According to r²SCAN, the (101) surface of tetragonal BeNb4Si (P4/mcc, tetragonal) has a workfunction of 3.90 eV.
At the r²SCAN level, the (12-32) surface of Nb2VMn3 (R-3m) shows a workfunction of 3.79 eV.
At the r²SCAN level, the (10-14) surface of rhombohedral Fe2AgLaO6 (R32, rhombohedral) shows a workfunction of 5.75 eV.
According to r²SCAN, the (110) surface of cubic In2RhCo (Fm-3m, cubic) has a workfunction of 4.49 eV.